DFT results

compound; space group; method; remark; formation energy [eV/atom]
LaBi4AgS8; R3m; LAK; doubtful: it includes the strain energy of another functional's geometry; -0.8